Computed values

[SevenNet-0 (machine-learned potential)] Eu₂O₂S in P3̄m1, (101̄1) facet, t_film = 5.9 Å: surface energy = 0.94 J m⁻²
[r2SCAN meta-GGA] ordered Ga₀.₇₅Al₀.₂₅N in Cm, (010) facet, t_film = 6.3 Å: surface energy = 2.08 J m⁻²
[r2SCAN meta-GGA] MgNiO3 in R-3, (0001) surface, 18.0 Å film: surface energy = 1.00 J m⁻²
[r2SCAN meta-GGA] SrCo₂N₂ (strontium cobalt nitride) in I4/mcm, (100) facet, t_film = 12.0 Å: surface energy = 2.11 J m⁻²